DFT results

| Formula | Symmetry | Case | Method | Remark | Isotropic hyperfine parameter a for ²⁷Al [MHz] | ²⁷Al dipolar hyperfine coupling b (A$_∥$ = a$_{iso}$ + 2b) [MHz] |
|---|---|---|---|---|---|---|
| alpha-Al2O3 | R-3c | Rh on Al's site, charge +2, spin 1, about C1 symmetry, nucleus: Al with 6 O at 1.81 to 2.03 Å, 2.88 Å from the atom with the most spin | HSE06 | the isotropic part lacks core polarization | 4.47 | 1.11 |
| AlN | - | substitutional platinum impurity at the aluminum site ($\mathrm{Pt_{Al}}$), charge 0, spin 3/2, about C3v symmetry, nucleus: Al with 4 N at 1.88 to 1.89 Å, 3.14 Å from the atom with the most spin, mean of 3 alike | HSE06 | the isotropic part lacks core polarization | 0.03 | 0.48 |